r²SCAN predicts that Mg8Ir4B [Fd-3m] has an average QTAIM charge of Mg of 1.54 e, an average QTAIM charge of Ir of -3.14 e and an average QTAIM charge of B of 0.25 e.

r²SCAN predicts that Ag3SiF8 [C222] has an occupation n_4d per Ag atom of 9.7, a centroid of the occupied Ag 4d PDOS (EF = 0) of -1.85 eV, an occupation n_3p per Si atom of 0.6, a centroid of the occupied Si 3p PDOS (EF = 0) of -6.77 eV, an occupation n_2p per F atom of 5.6 and a centroid of the occupied F 2p PDOS (EF = 0) of -4.56 eV.

r²SCAN gives LaRbSe2 [R-3m] a non-SOC r2SCAN band gap of 2.63 eV.

r²SCAN gives Sc6Rh2Ga [Immm] a Sc–Rh nearest-neighbor distance of 2.54 Å and a Sc–Ga nearest-neighbor distance of 2.88 Å.

HSE06 gives NaCeON [R-3m] a theoretical band-gap energy of 2.28 eV.

r²SCAN gives IrYB4 [Pbam] an imaginary part of the interband dielectric function at 0.5 eV of 25, an imaginary part of the interband dielectric function at 0.75 eV of 23, an imaginary part of the interband dielectric function at 1 eV of 15, an imaginary part of the interband dielectric function at 1.25 eV of 16, an imaginary part of the interband dielectric function at 1.5 eV of 14 and an imaginary part of the interband dielectric function at 2 eV of 9.3.

r²SCAN predicts that Y3Pt2CuIn3 [P-62m] has a spectral position of the reflectivity minimum of 430 nm and a reflectance at the dip of 46 %.

r²SCAN predicts that Pb2CrO5 [C2/m] has a bulk-to-shear modulus ratio of 2.96, a vl of 2.91 km s⁻¹, a transverse wave speed cT of 1.41 km s⁻¹, a mean sound speed of 1.58 km s⁻¹, a θ_Debye of 186 K and a minimum lattice thermal conductivity of 0.50 W/mK.

r2SCAN+U gives NpSr2Rb3O6 [C2/m] an E_f of -2.65 eV atom⁻¹.

r2SCAN+U shifted to the HSE06 gap predicts that ZnNiSnF6 [P312] has a refractive index extrapolated to infinite wavelength of 1.67, an ε_inf of 2.79, a RI at 589 nm of 1.70, a zero-frequency electronic birefringence Δn(0) of 0.002, a birefringence Δn at 589 nm of 0.003 and a reciprocal dispersive power of 30.

r2SCAN+U+rVV10 gives MnTl2CsCl5 [I4/mcm] an E_f of -1.59 eV atom⁻¹.

r2SCAN+rVV10 predicts that AlSiAsSe [P3m1] has a second-order elastic constant C11 of 125 GPa, a second-order elastic constant C12 of 28.6 GPa, a second-order elastic constant C13 of 11.0 GPa, a second-order elastic constant C33 of 27.6 GPa, a second-order elastic constant C44 of 7.4 GPa and a second-order elastic constant C14 of -4.4 GPa.

r2SCAN+rVV10 shifted to the HSE06 gap predicts that C16H28Mg3N2O24 [P-1] has a n(589 nm) nearly ⊥ bc of 1.48, a RI at 589 nm (vibration direction 5° from b) of 1.77 and a n (λ = 589 nm, E nearly ⊥ ab) of 1.79.

r²SCAN gives Co2ScP2 [P4/nmm] a partial DOS of Sc 3d states at EF per eV and Sc atom of 0.54, a partial DOS of Co 3d states at EF per eV and Co atom of 0.56 and a partial DOS of P 3p states at EF per eV and P atom of 0.19.

r2SCAN+rVV10 predicts that C18H28CuN6O10 [P-1] has an E_VBM − E_VBM(opposite spin) of 0.50 eV and an opposite-spin CBM relative to the overall CBM of 0.00 eV.

r2SCAN+rVV10 shifted to the HSE06 gap predicts that SnBaK2Te4 [I-42m] has a refractive index extrapolated to infinite wavelength of 2.55, an ε_inf of 6.52, a RI at 589 nm of 2.99, a zero-frequency electronic birefringence Δn(0) of 0.045, a birefringence Δn at 589 nm of 0.025 and an absorption threshold for vertical transitions at α = 1 μm⁻¹ of 2.28 eV.